| Formula | System | Functional | Remark | Result |
|---|---|---|---|---|
| H-covered Ge(111) with one adatom bound to each topmost Ge | etch step (*Ge)2GeF2 → the surface without it + GeF2(g) (GeF2 leaving; once the site has reacted with 1 HF), A_cell = 1.25 nm² | r2SCAN+rVV10 | - | zero-point vibrational energy correction to the reaction energy, products at infinite separation -0.08 eV |
| OH/H-terminated Si(100)-(2×1) (one of each per dimer, all OH on the same side of the dimer row) | reaction O-H* + O-SiH3* → (O)2SiH2* + H2 (later ligand exchange; following O-H* + SiH3(NiPr2) → O-SiH3* + HNiPr2; the grafted Si is bonded to one O of the surface), A_cell = 1.18 nm² | r2SCAN+rVV10 | may be largely strain | change in zero-point energy on reaction to the separated products -0.18 eV |